Calculations on SnMgO2 (Imma) (+2% biaxial strain in the (001) plane) with rev-vdW-DF2 yield an average volume per atom of 17.2 Å³/atom.
Calculations on Hg6PAs3 (R-3m, rhombohedral) with DFT (LDA) yield an average volume per atom of 24.7 Å³/atom.